PBEsol + Boltzmann transport with a constant mean free path gives Zr₃Cu₄Si₄ [Immm, #71] (relaxed using the r2SCAN functional, a the shortest axis and c the longest) (remark: not checked against measurements) a transverse orbital magnetoresistance Δρ/ρ at Bλ = 100 T nm (averaged over three axes) of 1.6 %, a transverse orbital magnetoresistance Δρ/ρ at Bλ = 1000 T nm (averaged over three axes) of 46 %, an orbital Δρ∥/ρ0 averaged over three axes at Bℓ = 100 T·nm of 0.87 % and an orbital Δρ∥/ρ0 averaged over three axes at Bℓ = 1000 T·nm of 18 %. RPBE//rev-vdW-DF2 gives SiCl₃F* dissociation to SiCl₂F* + Cl* on Ni-terminated δ-Ni₂Si(100) (cell axes ordered b < a < c) an ETS relative to the gas-phase reactant of 0.55 eV. RPBE on r2SCAN+rVV10 geometries gives single Cr atom on Te-deficient freestanding monolayer 1H-MoTe₂, one Te atom removed from the top surface (remark: the same calculation in r2SCAN+rVV10 missed its lab check) a depth of the deepest binding site below the free-atom energy (positive if bound) of 2.51 eV, an ETS − E_free atom for penetration through the sheet of 0.26 eV, an energy relative to an adatom on the pristine sheet at its deepest site of -1.85 eV and a relative energy of the pass-through transition state (zero: adatom on pristine sheet) of 0.92 eV. scalar-relativistic r2SCAN gives the isolated neutral Ga–Ga diatomic system (lowest state found, E(AB) − E(A) − E(B)) (remark: not checked against measurements) an E_int at R = 0.25 Å of 9829.1 eV, an E_int at R = 0.3 Å of 6468.7 eV, an E_int at R = 0.35 Å of 4301.8 eV, an E_int at R = 0.4 Å of 2919.5 eV, an E_int at R = 0.45 Å of 2061.4 eV and an E_int at R = 0.5 Å of 1505.3 eV. r2SCAN meta-GGA predicts that the Holt-type inversion domain boundary on (10-10) in indium monoarsenide [P6₃mc, #186] (after a lateral shift from the ideal structure) has an excess volume per unit fault area, ΔV/A of 0.078 Å. GGA-PBEsol gives CaTiO₃ perovskite (2 Ga_Ti + 1 O vacancy per 8 f.u.) (Pm-symmetry configuration, lowest in energy of those found, stress σ = 0, pseudocubic directions with c ≥ b ≥ a) (remark: not checked against measurements; the cell is polar, so this may be a frozen ferroelectric's response; includes local shifts around the defects) an ionic polarization P_ion (nominal charges) of 3.5 μC/cm². r2SCAN+rVV10 gives hexafluoroacetylacetone (enol) adsorbed on bare CoSi2(111), ending in a Si-Co-Si trilayer (coverage 0.91 per nm², intact) a closest bonding distance of adsorbate C to surface Co of 2.07 Å, a closest bonding distance of adsorbate C to surface Si of 1.95 Å, a closest bonding distance of adsorbate O to surface Si of 1.71 Å, a largest change in carbon-oxygen bond length on adsorption of 0.180 Å, a largest C-C bond length change, adsorbed minus free molecule of 0.130 Å and a largest change in oxygen-hydrogen bond length on adsorption of -0.038 Å. r2SCAN meta-GGA gives an O atom (bonded to 2 In and 2 Zn; 3.69 Å from the defect) at an O vacancy (charge +2; the missing O was bonded to 2 In, 1 Ga and 1 Zn; nearest metals Zn at 2.5 Å, In at 2.5 Å, Ga at 2.7 Å, In at 2.8 Å and Zn at 3.1 Å) in amorphous InGaZnO₄ (remark: such values missed their lab check; a learned potential made the glass) a ¹⁷O quadrupole coupling constant (C_Q) of -2.90 MHz and an electric-field-gradient (EFG) asymmetry η of 0.57. r2SCAN meta-GGA gives Mg migration by the interstitial mechanism in WC [P-6m2] (remark: not checked against measurements) an activation energy for migration within the (001) plane of 3.20 eV, an upper bound on the barrier to 3D long-range migration, Em of 4.69 eV and a solution energy at the highest saddle point, relative to bulk Mg of 12.04 eV. r2SCAN on HSE06 geometries predicts that Au on Si's site next to interstitial F in diamond cubic Si [Fd-3m] (charge +1, spin 1/2, about Cs symmetry, nucleus: F with 1 Si at 1.62 Å, part of the defect, 3.19 Å from the atom with the most spin) (remark: rough, as it's sensitive to the k-mesh; in a test radical the isotropic part was over 25% off the all-electron value) has an isotropic ¹⁹F hyperfine coupling constant of 0.41 MHz and an anisotropic ¹⁹F hyperfine constant b (A∥ = a + 2b) of 5.08 MHz. r2SCAN on HSE06 geometries predicts that F on O's site next to N on O's site in monoclinic HfO2 [P21/c] (charge +1, spin 1/2, on the O site with 3 Hf at a mean 2.08 Å and the O site with 3 Hf at a mean 2.08 Å, about C1 symmetry, nucleus: Hf with 5 O at 2.06 to 2.19 Å, 1 N at 2.10 Å and 1 F at 2.17 Å, 2.1 Å from the atom with the most spin) (remark: this charge is never the stable one; the isotropic part lacks core polarization) has a ¹⁷⁷Hf Fermi contact hyperfine interaction of -26.5 MHz and an axial part (A∥ − A_iso)/2 of the ¹⁷⁷Hf hyperfine tensor of 2.60 MHz. r2SCAN+rVV10 predicts that the reaction N2H4(g) + H* → N2H3* + H2(g) (exchange with a surface group; the molecule's H atom bonds to the surface group's H atom, and the rest of the molecule stays on the surface) at a surface Ga atom on GaN (10-10) surface, otherwise clean (cell cross-section 1.32 nm² parallel to the surface) has a transition-state interatomic distance of the H–H bond made in the reaction of 1.15 Å, a TS bond length of the N–H bond that is cleaved of 1.20 Å, a TS bond length of the Ga–H bond that is cleaved of 2.05 Å and a lower bound on the TS imaginary frequency of 1325 cm⁻¹. optB86b-vdW on r2SCAN geometries predicts that iron diffusion via vacancies in nickel monoaluminide [Pm-3m, #221] (substituting for Ni, as a complex with a vacant Ni site) (remark: not checked against measurements; an upper bound; activation energies built on it missed their lab check) has a 3D migration barrier of 2.83 eV and a highest saddle-point energy for solute jumps, relative to the most stable solute–vacancy pair of 2.83 eV. CCSD(T)//ωB97X-D3(BJ) predicts that non-resonant production of the Mg⁺/H⁻ ion pair by electron impact on gaseous MgH (remark: not checked against measurements) has a thermochemical onset at 0 K of 8.16 eV. RPBE//rev-vdW-DF2 predicts that MoO₂Br₂ adsorbed on the Mo(110) surface precovered with 10.7 × 10^14 NH/cm² (1.12 nm² of surface per periodic cell) (remark: the same calculation in rev-vdW-DF2 missed its lab check on clean surfaces; the layer rearranges into a higher form than its reference, and a lower one may exist) has an adsorption energy E_ads (negative = bound) of -1.09 eV. B2GP-PLYP-D3(BJ)//ωB97X-D3(BJ) predicts that the AlCl(PH₃) + Cl⁺ + 2e⁻ channel in the electron ionization of gas-phase AlCl₂(PH₃) (remark: not checked against measurements) has a thermochemical onset at 0 K of 16.31 eV. r2SCAN+rVV10 gives a free-standing (-201) film of 6 cation layers cut from β (C2/m) Ga2O3 (indexed on a 12.2 × 3.0 × 5.8 Å cell, 2×1 cell, with 1 H2O taken up on each face per 45 Å² cell) (remark: not checked against measurements) a deviation of the cation interplanar spacing d_1,2 from its bulk value (planes indexed from the surface, averaged over the two film surfaces) of -10.1 %, a deviation of the cation interplanar spacing d_2,3 from its bulk value (planes indexed from the surface, averaged over the two film surfaces) of 2.0 % and a deviation of the cation interplanar spacing d_3,4 from its bulk value (planes indexed from the surface, averaged over the two film surfaces) of 1.0 %. r2SCAN meta-GGA gives Zn substituting for Si at the (110) twin boundary in MnP-type NiSi (substituting on the most compressed Si site, one solute atom per 0.68 nm²) (remark: not checked against measurements) an energy change on moving the solute from a substitutional site in bulk NiSi to the segregation site of -0.35 eV. r2SCAN+rVV10 gives the reaction O-H* + Mo(NMe2)4 → O-Mo(NMe2)3* + HNMe2 (Mo(NMe2)4 = tetrakis(dimethylamido)molybdenum) on hydroxylated monoclinic ZrO2(-111), with 4.5 bridging OH per nm² (1.33 nm² cell) (remark: this method missed its lab check on barriers; a lower path may exist; its electronic state is in doubt) an ETS − E(separated reactants) of -1.10 eV. HISS predicts that an O vacancy near the interface of HfO₂ on SiO₂ on Si(001) (0.3 Å into the Si from interface 1, the upper (001) face of Si against SiO2, total charge +1, reaction: Si-H-Si → Si-Si + H on a nearby anion) (remark: one path at one site in one model; not checked against measurements) has a ΔE‡ (forward) of 2.39 eV. r2SCAN meta-GGA predicts that a complex of a carbon-for-silicon substitution and a carbon-for-silicon substitution in β-trisilicon tetranitride (defect charge of -2) (remark: such values missed their lab check) has an initial-state N 1s core-level binding energy shift relative to the pristine crystal for an atom 6.0 Å from the defect center of -1.03 eV. CCSD(T)//ωB97X-D3(BJ) predicts that gaseous ZnEtCl (name: chloro(ethyl)zinc) (remark: not checked against measurements) has an adiabatic ionization potential of 9.61 eV, an adiabatic electron affinity (EA_a) of 0.16 eV and a VDE (anion) of 1.22 eV. RPBE ΔSCF on r2SCAN+rVV10 geometries gives a surface Ru atom (bonded to 6 Al and 4 Ru, and to C of the adsorbate; 0.1 Å above the adsorbate-free surface's top heavy atom; one of 2 alike) beside reacted Co(CO)3(NO) (split into C2CoNO3 (on Al and Ru) and CO (on Ru)) on clean RuAl(110) (1.00 nm⁻² coverage) (remark: its lab check passed, but had no case like this; other products may be lower) a Ru 3d5/2 BE shift from the substrate signal of 0.36 eV. rev-vdW-DF2 gives the reaction TaH2(Cp)* → TaH(Cp)* + H* on N-terminated ε-TaN(10-11) (remark: the barrier may be too low, as DFT didn't follow the whole path) a Ta-H bond length in the transition state (breaking bond) of 2.63 Å, an imaginary frequency of the transition state (magnitude, rigid slab) of 473 cm⁻¹, a total net Bader charge of the adsorbed species in the TS geometry of 0.05 e and a zero-point energy contribution to the forward activation barrier of -0.12 eV. transition-state theory on rev-vdW-DF2//r2SCAN+rVV10 gives MoO2Cl2 adsorbed on a full inhibitor layer of acetic acid (bound by AcOH + OH* → C2H3O2* + H2O; 3.4 per nm²), less one molecule per cell, on amorphous SiO₂ with 4.1 OH/nm² (cell footprint 1.45 nm²) (remark: not checked against measurements; one patch of a glass that a learned potential made; the slab has a lower form; with estimated vibrations) an Arrhenius activation energy of molecular desorption at 400 °C of 0.63 eV, a log10 of the rate coefficient for molecular desorption in s⁻¹ at 250 °C of 11.6 and a log10 of the rate coefficient for molecular desorption in s⁻¹ at 400 °C of 12.9. ωB97M-V/C-PCM//B3LYP-D4 gives the aqueous oxidation of the Si-B bond of SiH2(OH)-BH3⁻ (a cluster model of boron-doped silicon) by peracetic acid (one-step oxidation pathway at c_etchant = 1 M, model with 3 additional explicit H₂O) (remark: this method missed its lab check) a G(reactant complex) − G(separated reactants) at 25 °C of 18.0 kJ mol⁻¹, a transition-state free energy relative to infinitely separated reactants at 25 °C (Si–O and B–O bonds form as Si–B and O–O bonds break) of 103.4 kJ mol⁻¹ and a G_rel of the product complex (25 °C, reference: infinitely separated reactants) of -479.6 kJ mol⁻¹. DD-PBE0 gives Cl on O's site in amorphous In-Zn oxide (In:Zn = 2:1) (at an O site originally bonded to In at 2.10 Å, In at 2.18 Å, In at 2.26 Å, In at 2.26 Å, Fermi level at the conduction band minimum, against ½Cl2 and ½O2) (remark: a learned potential made the glass; not checked against measurements; one site in one model) a formation energy in charge state +1 of 1.08 eV. r2SCAN+rVV10//rev-vdW-DF2 predicts that CH₂CHCCH* on tetragonal MoSi₂(110) (Mo/Si termination) (remark: the same calculation in rev-vdW-DF2 missed its lab check) has an adsorption energy E_ads (negative = bound) of -3.65 eV and a formation energy referenced to gas-phase CH₄ and H₂ of 3.98 eV. r2SCAN on r2SCAN+rVV10 geometries predicts that a C atom (bonded to H, O and C, and to Ti of the surface) of intact adsorbed benzaldehyde on clean TiN(100) (0.86 nm⁻² coverage) has a C Bader charge (ground state) of 0.50 e, a Bader charge of C with the core hole (hole charge included) of -0.61 e and an adsorbate's uptake of Bader electrons in response to core ionisation (overstates the charge transfer) of 0.64. r2SCAN meta-GGA gives SiGe:Sb (F-43m, [Sb] = 1.5×10²¹ cm⁻³, 6.25% of the Ge sublattice) (ordered alloy, periodic dopants in charge state q = 0, undoped lattice parameters from r2SCAN) (remark: not checked against measurements) a difference in Fermi level depth in the conduction band (with SOC minus without, undoped host, rigid bands, equal electron count) of 0.000 eV. r2SCAN meta-GGA predicts that mode I cleavage on (100) in platinum dialuminide [Fm-3m, #225] (fluorite structure, cleaved between atomic planes 1.47 Å apart, one face Pt-terminated and the other Al-terminated) has a normal traction Tn at rigid opening δ = 0.15 Å of 10.3 GPa, a normal traction Tn at rigid opening δ = 0.3 Å of 17.0 GPa, a normal traction Tn at rigid opening δ = 0.45 Å of 20.9 GPa, a normal traction Tn at rigid opening δ = 0.6 Å of 22.7 GPa, a normal traction Tn at rigid opening δ = 0.7 Å of 23.0 GPa and a normal traction Tn at rigid opening δ = 0.8 Å of 22.7 GPa. HISS predicts that a C dangling bond (backed by three C) near the interface of SiO2 on diamond(111) (0.8 Å into the diamond from interface 2, total charge 0, reaction: C• + H2 → C-H + H) (remark: one path at one site in one model; not checked against measurements) has an EIS relative to neutral DB + H₂(g) of 0.66 eV, an apparent activation energy relative to the separated neutral dangling bond and gas-phase H₂ of 0.84 eV, a formation energy of the final state from the neutral dangling bond and gas-phase H₂ of 0.43 eV and a reaction energy for infinitely separated reactants and products of -0.01 eV.